Computed values

Within r2SCAN+rVV10 with HSE06 band edges, P42/mnm ZnSb2O6(100) on P2/c NiWO4(010) is found to have a valence offset (film less substrate) of -1.29 eV and a conduction offset (film less substrate) of -2.36 eV.